Calculated properties

Ruddlesden-Popper Ba4Ti3O10, (001) film at 0% biaxial strain, space group Fmm2, the ideal Ruddlesden-Popper cell's axes a ≤ b, single domain at 0 K and fixed strain
functional: DFT (LDA)
remark: the same calculation in r2SCAN+rVV10 missed its lab check; the cell is polar, so this may be a frozen ferroelectric's response
large-signal out-of-plane permittivity over ±1 MV/cm: 37.0
induced out-of-plane polarisation at a field of 1 MV/cm: 3.19 μC/cm²
electrostatic energy density stored at 1 MV/cm along the film normal: 1.59 J/cm³

Ruddlesden–Popper (RP) compound Sr5Sn4O13, mechanically clamped, single domain, 0 K, stress-free Cmc2_1 with a ≤ b along the ideal RP cell
functional: DFT-PBEsol
remark: not checked against measurements
b-axis relative permittivity between −1 and +1 MV/cm: 17.2
induced polarization along b at 1 MV/cm (stiffer sense): 1.43 μC/cm²
ESD at 1 MV/cm along b (stiffer bias polarity): 0.71 J/cm³
b-axis polarization induced by a 1 MV/cm field of the softer polarity: 1.44 μC/cm²
b-axis energy storage density (ESD) at 1 MV/cm in the softer sense: 0.72 J/cm³